Computed values

[rev-vdW-DF2] cubic MgO₂, lithium-for-magnesium substitution (LiMg), 1 in every 16 substituted: net spin magnetic moment per cell = 0.964 Bohr magnetons, largest local magnetic moment (spin contribution) = 0.067 Bohr magnetons
[r²SCAN] In₆GaNAs₆ in P1, neutral arsenic on the indium site (AsIn) (site 3 of 6), 42-site supercell (remark: doubtful): net spin magnetic moment per cell = 0.222 Bohr magnetons, largest local magnetic moment (spin contribution) = 0.039 Bohr magnetons